formula	space group	case	method	remark	result
In2CTe	R3m	(11-20) surface plane, 5.9 Å slab	LDA	-	conduction band minimum below the vacuum level 4.59 eV
B2 CsH	-	neutral Cs interstitial (Cs_i), Cs-rich limit, 32-atom supercell	AM05	doubtful: it includes the strain energy of another functional's geometry	defect formation energy 3.20 eV
AlBN2	P-4m2	neutral Al-on-B antisite (AlB), 32-atom supercell, elemental reference states	GGA-PBEsol	doubtful: it includes the strain energy of another functional's geometry	defect formation energy -1.13 eV
Sc3BiO4Se2	Amm2	-	r²SCAN	doubtful: it includes the strain energy of another functional's geometry	formation energy per atom -2.62 eV/atom
GaAlAsSb	P3m1	(11-20) surface plane, 8.4 Å slab	r²SCAN	-	conduction band minimum below the vacuum level 3.97 eV
BaSi6N8	Imm2	-	PBE+D3(BJ)	-	computed width of the largest electronic gap close to E_F 3.282 eV; computed E_LUMO − E_HOMO 3.282 eV
Nb2CuAl	Pmmm	Zn-for-Cu substitution (ZnCu), 25% Zn doping, +1% biaxial strain in the (001) plane ({100} in the parent tetragonal cell)	r²SCAN	-	DOS within ~0.4 eV of E_F 0.546 states/eV per atom
In2SSe2	Cm	sheet, 1 layer	LDA	doubtful	ionisation energy 6.41 eV
InGaNAs	P3m1	(11-20) surface plane, 7.5 Å slab	GGA-PBEsol	-	ionisation energy 5.09 eV
NiCu2Al4	R3m	-	GGA-PBE	-	DOS within ~0.2 eV of E_F 0.436 states/eV per atom
ordered Mg0.125Zn0.875S	P3m1	-	MACE-MPA-0 (machine-learned potential)	-	formation energy per atom -0.88 eV/atom
CuZr2Sb3	P-4m2	neutral missing Zr atom (VZr), simulation box of 24 atoms	GGA-PBEsol	-	average outward breathing displacement of the defect's nearest neighbours -0.027 Å; largest displacement magnitude among host-lattice atoms 0.203 Å